Simulation summary

Formula, Symmetry, Theory, Remark, ⟨ε∞⟩, n∞ (orientational average)
GaRbGeBr₂Cl₄, "C2, #5", DFT (r2SCAN), -, 3.179, 1.783
Ag₂Cs₂SeTe, "P4mm, #99", DFT (PBEsol), doubtful, 7.146, 2.673
magnesium lead zinc telluride MgPb₂ZnTe₄, "R3m, #160", DFT (PBEsol), doubtful, 9.412, 3.068
calcium magnesium selenide CaMg₃Se₄, "Cm, #8", r2SCAN+D4, -, 4.140, 2.035